Calculated properties

near-interface O vacancy in the nitrided SiO2/4H-SiC system on the polar (0001) and (000-1) faces, depth 3.4 Å in a-SiO2 from interface 2, C-face 4H-SiC(000-1)/nitrided SiO2, site bound to 2 Si
functional: r2SCAN meta-GGA
remark: one site in one model; shallow levels aren't counted
thermodynamically stable charge state over the entire 4H-SiC band gap: 0.00 e